Calculated properties

Compound, Symmetry, Method, Result
CdO12Pu3Rb4, Im-3m, r2SCAN+U, E_f -2.38 eV atom⁻¹
AgMnTi2, P4/mmm, r²SCAN, absolute value of the nuclear quadrupole coupling constant of manganese 22.0 MHz; position of the highest-frequency peak in the manganese NQR spectrum 6.60 MHz; zz component of the Ag electric-field-gradient tensor in its principal axis system -4.67 ×10²¹ V/m²; asymmetry parameter η of the Ag EFG tensor 0.00
Au3Ca3Zn, C2/m, r²SCAN, total DOS at the Fermi energy calculated with SOC 0.47 per eV per atom
C7H4CuN4O3, P-1, r2SCAN+rVV10, net spin moment 0.05 Bohr magnetons per atom
Ag3AuSr4, Pmm2, r²SCAN, N(EF) 0.61 per eV per atom
MgPt3, I4/mmm, r²SCAN, Pt 5d electron count per atom (filled states) 9.1; centroid of the occupied Pt 5d PDOS (EF = 0) -3.35 eV
YScZn17, R3m, r²SCAN, average interband ε₂ between 800 and 2500 nm 49
CoFe4IrSi2, P-4m2, r²SCAN, E_f -0.34 eV atom⁻¹